Calculated properties

crystal	space group	case	method	remark	Si-29 contact hyperfine constant [MHz]	anisotropic ²⁹Si hyperfine constant b (A∥ = a + 2b) [MHz]
β-Si3N4	-	substitutional Pt impurity at the Si site (PtSi), charge +1, spin 1/2, about Cs symmetry, nucleus: Si with 4 N at 1.72 to 1.75 Å, 2.98 Å from the atom with the most spin, mean of 2 alike	PBEsol on HSE06 geometries	the isotropic part lacks core polarization	-7.96	-0.86
diamond cubic Si	Fd-3m	Zn on Si's site next to Zn on Si's site, charge 0, spin 1, about D3d symmetry, nucleus: Si with 4 Si at 2.36 Å, 3.83 Å from the atom with the most spin, mean of 6 alike	DFT-HSE06	the ground state is unsure; probably depends on the cell's size; the isotropic part lacks core polarization	-1.80	-1.17
zinc-blende SiC	-	vacancy–O complex (VSi–OC), 3C polytype, charge 0, spin 1, about C3v symmetry, nucleus: Si with 4 C at 1.83 to 1.91 Å, 1.83 Å from the atom with the most spin, mean of 3 alike	PBEsol on HSE06 geometries	the isotropic part lacks core polarization	9.70	0.01
low quartz (SiO2)	-	N–Mg complex (NO–MgSi), charge +2, spin 1/2, about C1 symmetry, nucleus: Si with 4 O at 1.59 to 1.70 Å, 2.71 Å from the atom with the most spin	r2SCAN on HSE06 geometries	the isotropic part lacks core polarization	-15.9	-1.76